Calculated properties

We ran HSE06 on neutral Sb on the In site (Sb_{In}) (next to 4 Sb) in In₃Al₄As₄Sb₃ (space group P1) (42-atom cell) (remark: doubtful: the k-points may have missed a band edge, or a crossing of bands) and found that its calculated gap between the highest occupied and lowest unoccupied levels is 0.377 eV. When Sn incorporated on the Se sublattice (Sn_{Se}) in Ag₃NO₃Se (space group R3c) (1 in 4) is calculated with DD-r²SCANH (remark: doubtful: the k-mesh, or the interpolation on it, may be too coarse), the calculated gap between the highest occupied and lowest unoccupied levels is 0.489 eV. When K incorporated on the Bi sublattice (K_{Bi}) in Bi₂Si₃O₉ (space group P6₃/m) (1 in 4) is calculated with CAM-B3LYP, the calculated gap between the highest occupied and lowest unoccupied levels is 5.163 eV. We ran PBEsol on a neutral vacant Ge site (Va_{Ge}) (next to 4 Si) in SiGe (space group R3) (32-atom cell) and found that its calculated gap between the highest occupied and lowest unoccupied levels is 0.000 eV. We ran HSE06 on a neutral Sb-on-Bi antisite in Ga2SbBi (space group P-4m2) (32-atom cell) and found that its calculated gap between the highest occupied and lowest unoccupied levels is 0.000 eV. We ran HISS on Na substituting for Ca (6-fold site) in Ca2LaRuO6 (space group Pc) (1 in 8) (remark: not the ground state) and found that its calculated gap between the highest occupied and lowest unoccupied levels is 1.696 eV, its total magnetic moment per cell is 11 μ_B and its largest local magnetic moment (spin contribution) is 1.952 μ_B. When GdCu₄In (space group F4̄3m) is calculated with HSE12s, the calculated gap between the highest occupied and lowest unoccupied levels is 0.000 eV. We ran GW (G0W0@r²SCAN) on Ni incorporated on the Ga sublattice (Ni_{Ga}) in Ga₂SiO₅ (space group Cmcm) (25% Ni) and found that its calculated gap between the highest occupied and lowest unoccupied levels is 1.730 eV. We ran TPSSh on Sc incorporated on the Fe sublattice (Sc_{Fe}) in LiLa₂FeO₆ (space group R3̄) (1 in 4) (remark: not the ground state) and found that its calculated gap between the highest occupied and lowest unoccupied levels is 0.000 eV. When a neutral H interstitial in Pb3SnSe4 (space group I4/mmm) (32-atom cell) is calculated with HSE06, the calculated gap between the highest occupied and lowest unoccupied levels is 0.000 eV. When Sn incorporated on the Sb sublattice (Sn_{Sb}) in Ga₄GeSb₂Se (space group I4̄2m) (1 in 10) is calculated with LDA, the calculated gap between the highest occupied and lowest unoccupied levels is 0.000 eV. When a neutral vacant S site (Va_{S}) (next to 2 Mn and 1 Pt) in Mn₃PtS₈ (space group R3̄m) (24-atom cell) is calculated with HSE06, the calculated gap between the highest occupied and lowest unoccupied levels is 0.000 eV, the total magnetic moment per cell is 18 μ_B and the largest local magnetic moment (spin contribution) is 3.778 μ_B. When TiSn₂S₂Se₄ (space group P3̄m1) is calculated with vdW-DF-cx, the calculated gap between the highest occupied and lowest unoccupied levels is 0.000 eV. When Cl incorporated on the O sublattice (Cl_{O}) (3-fold site) in SrTi₂Nb₂O₆ (space group Cmmm) (1 in 18) is calculated with r2SCAN, the calculated gap between the highest occupied and lowest unoccupied levels is 0.000 eV. When a neutral vacant Au site (Va_{Au}) in Rb₃K₂AuBi₂ (space group R3̄m) (32-atom cell) is calculated with TM, the calculated gap between the highest occupied and lowest unoccupied levels is 0.027 eV. We ran SCAN+rVV10 on Pt incorporated on the Al sublattice (Pt_{Al}) in RuAl₂ (space group I4/mmm) (1 in 18) and found that its calculated gap between the highest occupied and lowest unoccupied levels is 0.000 eV. When Hg₃Zn₅S₅Se₃ (space group P3m1) is calculated with PBEsol, the calculated gap between the highest occupied and lowest unoccupied levels is 0.000 eV. When a neutral vacant P site (Va_{P}) (site 2 of 2) in Al₆P₂AsSb₃ (space group P3m1) (48-atom cell) is calculated with vdW-DF3-opt2, the calculated gap between the highest occupied and lowest unoccupied levels is 0.000 eV. When As incorporated on the Sb sublattice (As_{Sb}) (site 1 of 3) in In₈P₅Sb₃ (space group P1) (1 in 6) is calculated with LDA, the calculated gap between the highest occupied and lowest unoccupied levels is 0.000 eV. We ran PBEsol on Ru incorporated on the Ta sublattice (Ru_{Ta}) in trirutile Ta₂VO₆ (1 in 8) (remark: not the ground state) and found that its calculated gap between the highest occupied and lowest unoccupied levels is 0.000 eV. We ran GFN1-xTB (tight binding) on Al incorporated on the Si sublattice (Al_{Si}) (next to 2 Ge and 2 Si) in GeSi₂ (space group P2/m) (1 in 16) and found that its calculated gap between the highest occupied and lowest unoccupied levels is 0.000 eV. When Ta substituting for Ti in TiV2MoO6 (space group R3) (1 in 4) is calculated with WC (remark: doubtful), the calculated gap between the highest occupied and lowest unoccupied levels is 0.000 eV. We ran HSE06 on Te incorporated on the Al sublattice (Te_{Al}) in AgAlS₂ (space group P3m1) (11.1% Te) and found that its calculated gap between the highest occupied and lowest unoccupied levels is 0.000 eV. We ran r²SCAN+rVV10+SOC on Pb₃Sn₃Se₂Te₄ (space group C2/m) and found that its calculated gap between the highest occupied and lowest unoccupied levels is 0.000 eV.